Calculated properties

* bare α-quartz SiO₂(0001) with surface bonds closed into ≡Si–O–Si≡ bridges, one impact of a neutral 50 eV Ar atom, incident along the normal, aimed at a point 0.1 Å from the highest Si atom, on a line that passes 1.57 Å from O at the top and 1.51 Å from O 0.1 Å below the top, slab at 0 K: r2SCAN molecular dynamics (remark: one trajectory, not a mean) kinetic energy of the atoms that stay (at the run's end, after 379 fs) 7.89 eV, gain in potential energy (at the run's end, after 379 fs) 13.40 eV, energy carried off by the damping that stands for the surrounding solid (at the run's end, after 379 fs) 26.87 eV
* rearranged amorphous Al₂O₃ with F, one impact of a neutral 35 eV Ar atom, incident along the surface normal, impact point 0.1 Å from the centre of the widest gap among the topmost atoms, path 0.39 Å from Al at 1.4 Å below the top and 1.55 Å from O at 0.9 Å below the top, substrate at 0 K: r2SCAN molecular dynamics (remark: one trajectory, not a mean; a learned potential made the glass) kinetic energy of the atoms that stay (at the run's end, after 282 fs) 7.24 eV, gain in potential energy (at the run's end, after 282 fs) 12.57 eV, energy carried off by the damping that stands for the surrounding solid (at the run's end, after 282 fs) 13.16 eV